DFT results

Crystal & Space group & System & Functional & Remark & Result \\
\hline
BaAs2Te2Se6 & No. 2 & neutral As vacancy (V_As), 33-atom supercell & DFT (PBEsol) & - & mean outward shift of the defect site's first shell of neighbours -0.046 Å; largest shift of a host atom 0.867 Å \\
calcium selenate & No. 64 & N-for-O substitution (N_O) (site 1 of 3), substituted fraction x = 1/16 & optB88-vdW & doubtful: it includes the strain energy of another functional's geometry & substitution energy 4.31 eV \\
Sc5P4O & I4 & La substituting for Sc (13-fold site), 1 in 15 & hybrid DFT (HSE06) & - & density of states within about 0.4 eV of the Fermi level 0.175 states/eV per atom \\
MgCaSrP2 & No. 36 & - & rev-vdW-DF2 & - & mean electron mass 0.33 m_e \\